amorphous InGaZnO4, H atom (neighbours In at 1.91 Å (which has 4 O), In at 1.95 Å (5 O); nearest O at 2.53 and 2.54 Å) at an O vacancy holding one H (charge +1; as H on metal; the missing O was bonded to 3 In and 1 Ga; nearest metals In at 1.9 Å, In at 2.1 Å, Ga at 2.4 Å, In at 2.4 Å and Ga at 3.3 Å)
functional: LAK on r2SCAN geometries
remark: such values missed their lab check, which had only other elements; a learned potential made the glass; includes a lasting rearrangement of the glass
quadrupole coupling C_Q of ²H: 0.059 MHz
field-gradient asymmetry η: 0.22